Calculated properties

With r2SCAN+rVV10, we obtain for AgAsSe (space group Pnma) a net magnetization of 0.00 μB/atom.